Calculated properties

According to ωB97X-D3(BJ), gaseous SeCl(OtBu)⁻ (doublet, anion of: (tert-butoxo)chloroselenium) has a charge on the Se atom from Hirshfeld population analysis (HPA) of -0.04 e, a charge on the Cl atom from Hirshfeld population analysis (HPA) of -0.62 e, an OtBu Hirshfeld charge of -0.34 e, a Hirshfeld spin population ρ_spin(Se) of 0.75, a Hirshfeld spin population ρ_spin(Cl) of 0.09 and a Hirshfeld spin on the OC(CH3)3 fragment of 0.16.
According to rev-vdW-DF2 on r²SCAN+rVV10 geometries, a lone Pd atom on unsupported monolayer 1H-MoS2 with one S vacancy on the upper face, under 6% in-plane biaxial tension (remark: not checked against measurements; from below, a trap on the path costs more to leave) has a top-to-bottom penetration barrier (Eb) from the as-landed adsorbed state of 2.39 eV and a through-layer migration barrier for an atom landing on the lower face, relative to its landing site of 0.50 eV.
At the PBEsol on rescaled r²SCAN geometries level, Br trapped at a vacancy of W in WC [P-6m2] (remark: not checked against measurements; the small cell strains the interstitial, raising its energy) shows a common logarithm of the vacancy content per matrix atom that puts half of the Br in Br–vacancy complexes at 100 °C of -111.6, a common logarithm of the vacancy content per matrix atom that puts half of the Br in Br–vacancy complexes at 400 °C of -62.3 and a common logarithm of the vacancy content per matrix atom that puts half of the Br in Br–vacancy complexes at 800 °C of -39.4.
At the r²SCAN ΔSCF on r²SCAN+rVV10 geometries level, a Si atom (bonded to 3 Cl and Si; one of 2 alike) of intact adsorbed Si2Cl6 on clean (110) surface of tungsten (coverage 0.88 per nm²) (remark: its lab check passed, but had no case like this; at best metastable, as a reacted form is lower) shows a Si 2p3/2 core-level binding energy (CLBE, Fermi-level reference, aligned to one measured peak) of 102.64 eV.
According to B2GP-PLYP-D3(BJ)//ωB97X-D3(BJ), the gas-phase dissociative ionization e⁻ + SiMe3(hfac) → SiMe2(hfac) + CH3⁺ + 2 e⁻ (hfac: hexafluoroacetylacetonato) (remark: not checked against measurements) has a 0 K thermochemical limit for the reaction of 11.29 eV.
At the CCSD(T)//ωB97X-D3(BJ) level, the gas-phase dissociative electron attachment e⁻ + Ge(allyl)2 → Ge(allyl)⁻ + allyl (remark: not checked against measurements) shows a 0 K thermochemical limit for the reaction of 1.32 eV.
According to r²SCAN on r²SCAN+rVV10 geometries, a C atom (bonded to 3 H and B, and to Ti of the surface; one of 2 alike) of intact adsorbed BMe3 on pristine TiN(100) (coverage 0.86 per nm²) has a ground-state q_Bader(C) of -0.68 e.
At the HSE06-D3(BJ) on r²SCAN+rVV10 geometries level, a bilayer of WSiGeN4 (N-Ge-N-W-N-Si-N from the bottom) on WSi2N4 sliding from AbBcBbA BaAcAaB to AbBcBbA CbBaBbC stacking (sites lettered from the bottom, anions in capitals, strained to a common lattice) (remark: not checked against measurements) shows a shift in the vacuum electrostatic potential step, Δ(V_above − V_below) of -83.7 mV and a switchable 2D polarisation (half the magnitude of the change in vertical dipole per unit area) of 0.371 pC/m.
According to r2SCAN, an In atom (bonded to 6 O; 2.61 Å from the defect) at interstitial H (charge -1; as a hydroxyl; nearest metals In at 2.5 Å, In at 2.6 Å, Ga at 2.6 Å, In at 2.6 Å and In at 2.8 Å) in amorphous oxide with a metal composition of In:Ga:Zn = 3:2:1 (remark: not checked against measurements; a learned potential made the glass; it may ionize in a larger cell; metals trap two of the electrons, and in HSE06 such forms are almost never as stable as charge +1; without the cell's charged background, about 0.2 eV higher per unit of positive charge; with the core hole its sign may differ) has an In 1s binding energy shift in the initial-state approximation, relative to the In mean in the pristine film of -0.61 eV and an In 1s BE shift (initial state only, same atom, defective minus pristine) of -0.15 eV.
At the ωB97M-V/C-PCM//B3LYP-D4 level, the HF2⁻-induced splitting of the Si–N bond of the water-solvated silicon nitride cluster Si(OH)3-NHSiH3 (4 further explicit waters, etchant at 1 mol/L, associative path) (remark: this method missed its lab check) shows a G(reactant complex) − G(separated reactants) at 25 °C of 15.7 kJ/mol, an activation free energy ΔG‡ from the isolated reactants to TS1 at 25 °C (H transfer with formation of the Si-F bond) of 45.6 kJ/mol, a ΔG(INT1, adduct) at 25 °C relative to separated reactants of 29.4 kJ/mol, a Gibbs free energy of the second transition state (H transfer) relative to the separated reactants at 25 °C of 52.5 kJ/mol, a Gibbs free energy of the second intermediate (adduct) relative to the separated reactants at 25 °C of 4.5 kJ/mol and a free energy at 25 °C of the third activated complex (cleavage of the Si-N bond) with the separated reactants taken as zero of 4.5 kJ/mol.
According to HSE06, the silicon–vacancy pair (Si_{C}–V_{C}) in diamond (carbon) (charge +1, spin 1/2, about C2h symmetry, nucleus: C with 4 C at 1.53 to 1.54 Å, 2.46 Å from the atom with the most spin, mean of 4 alike) has a smallest-magnitude principal value of the ¹³C hyperfine tensor of 4.37 MHz, a principal ¹³C hyperfine coupling constant of intermediate magnitude of 4.49 MHz, a largest-magnitude principal value of the ¹³C hyperfine tensor of 12.8 MHz and a core-polarization correction to the ¹³C Fermi-contact hyperfine coupling of -2.76 MHz.
At the r²SCAN on HSE06 geometries level, a calcium–nitrogen defect pair (Ca_{Y}–N_{O}) in C-type yttrium oxide (charge -1, spin 1/2, on the Y site with 6 O at a mean 2.28 Å, about C1 symmetry, nucleus: N with 3 Y at 2.27 to 2.34 Å and 1 Ca at 2.51 Å, part of the defect and with the most spin) (remark: in a test radical the isotropic part was over 25% off the all-electron value) shows an isotropic hyperfine parameter A_iso of ¹⁴N of 36.3 MHz and a dipolar hyperfine coupling T of ¹⁴N (A∥ = A_iso + 2T) of 36.4 MHz.
According to ωB97M-V//r²SCAN+rVV10, the etch step *PH + HCl(g) → Cl (on 1 Ga) + *PH-H (HCl splitting its H-Cl bond; once the site has reacted with 1 HCl) on pristine GaP(110) surface (1.25 nm² cell) (remark: not checked against measurements) has an adsorption energy E_ads prior to reaction, with negative values for exothermic adsorption of -0.69 eV and an energy change from the separated reactants to the product of -0.59 eV.
According to r²SCAN+rVV10, the ligand transfer F* + TiCl4 → Cl* + TiFCl3, which hands Cl to a top Sc atom (originally bonded to 6 F) on ScF3(100) at its sixfold site (1.62 nm² cell) (remark: not checked against measurements) has an adsorption energy E_ads prior to reaction, with negative values for exothermic adsorption of -1.74 eV, an energy of reaction between the separated reactants and the separated products of -0.17 eV, a ΔE from separated reactants to adsorbed products, prior to desorption of -0.95 eV and a product desorption energy of 0.78 eV.
At the PBEsol ΔSCF on r²SCAN+rVV10 geometries level, an N atom (in C2H6N; bonded to 2 C, and to 2 Re of the surface) of the adsorbed product of the step SiMe3(NMe2) → SiMe3* + NMe2* on bare Re(0001) (coverage 0.95 per nm²) (remark: not checked against measurements; the product may have lower forms) shows a core-level N 1s binding-energy shift (relative to N bonded to 2 C and Si in gaseous SiMe3(NMe2), after adding the adsorbate-free surface's work function) of -0.08 eV.
At the r²SCAN+rVV10 level, the etch step (*CH2)Si(CH3)3 + HF(g) + H2O(g) → *CH3 + H2O(g) + SiF(CH3)3(g) (HF breaking the last Si-C back bond, with H2O as the proton's relay) on α-cristobalite SiO2(101) with 4.9 single silanols per nm² (1.63 nm² cell) shows a C–H distance of the newly created bond at the product geometry of 1.09 angstrom.
According to LAK on r²SCAN geometries, an O atom (bonded to 3 Ga; 3.85 Å from the defect) at an O vacancy (charge +2; the missing O was bonded to 3 Ga; nearest metals Ga at 1.8 Å, Ga at 2.4 Å, Ga at 2.6 Å, Ga at 2.9 Å and Ga at 3.3 Å) in a-GaZnO (Ga:Zn = 5:1) (remark: such values missed their lab check; a learned potential made the glass; includes a lasting rearrangement of the glass) has a NQCC C_Q for ¹⁷O of 5.62 MHz.
At the r²SCAN+rVV10 level, m-phase HfO2 (P21/c) containing scandium at 12.5% and tungsten at 6.25% of all cations (stress-free, one quasi-random Hf26Sc4W2O64 cell) shows a density of 9.510 g cm⁻³ and an effective IR-active phonon frequency of 342 cm^-1.
At the rev-vdW-DF2 level, the band of the rock of CH3 bonded to N (mixed with the N-C stretch of CH2 bonded to N and Ru; the higher in wavenumber of 2 such; one mode per cell) at the reacting site after the step NMe2* → MeN=CH2* + H* (earlier: NMe2 is adsorbed alone) on clean (0001) surface of ruthenium (1.0 nm² cell) (remark: such values missed their lab check in r2SCAN+rVV10; the product may have lower forms) shows a harmonic frequency of 1160 cm^-1.
At the PBEsol on HSE06 geometries level, Sn on Hf's site next to interstitial N in monoclinic HfO2 [P21/c] (charge 0, spin 1/2, about C1 symmetry, nucleus: Hf with 7 O at 2.10 to 2.26 Å and 1 N at 2.25 Å, 2.25 Å from the atom with the most spin) (remark: the isotropic part lacks core polarization) shows an isotropic component of the ¹⁷⁷Hf hyperfine tensor of -9.18 MHz and a ¹⁷⁷Hf dipolar HFC A_dip (A∥ = A_iso + 2A_dip) of 1.96 MHz.
At the HISS level, silicon-site technetium in β-silicon nitride (net spin 3 μB at charge -4 and 2 μB at charge -5) (remark: one charge is never the lowest (negative U); an unsure charge correction; such values missed their lab check) shows a relaxation energy in charge state -4, from the equilibrium geometry of charge state -5 of 0.62 eV, a HR factor, q = -4, starting at the q = -5 geometry of 9.3, an effective vibrational energy ħΩ of the charge -4 state along the -4/-5 configuration coordinate of 54 meV, a relaxation energy in charge state -5, from the equilibrium geometry of charge state -4 of 0.61 eV, a HR factor, q = -5, starting at the q = -4 geometry of 9.1 and an effective vibrational energy ħΩ of the charge -5 state along the -4/-5 configuration coordinate of 54 meV.
At the r2SCAN level, a Zn atom (bonded to 3 O; to 4 O without the defect; 1.51 Å from the defect) at an O vacancy (charge 0; the missing O was bonded to 4 Zn; nearest metals Zn at 1.5 Å, Zn at 1.5 Å, Zn at 1.9 Å, Zn at 2.4 Å and Zn at 3.4 Å) in amorphous Ga-Zn oxide (Ga:Zn = 1:5) (remark: such values missed their lab check; a learned potential made the glass) shows a C_Q (e²qQ/h) of ⁶⁷Zn of 11.6 MHz and an asymmetry ηQ of the quadrupole coupling tensor of 0.52.
According to r2SCAN, an O atom (bonded to 1 In, 1 Ga and 1 Zn; 3.56 Å from the defect) at an O vacancy (charge 0; the missing O was bonded to 2 Ga and 1 Zn; nearest metals Ga at 1.7 Å, Ga at 1.7 Å, Zn at 2.8 Å, Ga at 3.2 Å and Ga at 3.3 Å) in amorphous oxide with a metal composition of In:Ga:Zn = 1:3:2 (remark: such values missed their lab check; a learned potential made the glass) has a NQCC C_Q for ¹⁷O of 4.75 MHz and an asymmetry ηQ of the quadrupole coupling tensor of 0.73.
According to harmonic transition-state theory on optB88-vdW//rev-vdW-DF2, the reaction Rh(Me-amd)(CO)2* → Rh(Me-amd)(CO)* + CO* on Rh(111) precovered with 5.1 C2H5 per nm² (1.57 nm² cell, Me-amd: N,N'-dimethylacetamidinate) (remark: the same calculation in rev-vdW-DF2 missed its lab check on clean surfaces' barriers; a ligand is bound by another atom than usual; may be too fast, as any rise to the separated fragments isn't counted) has a lg(k_fwd/s⁻¹) at 200 °C of 12.4, a lg(k_fwd/s⁻¹) at 300 °C of 12.6 and a lg(k_fwd/s⁻¹) at 400 °C of 12.7.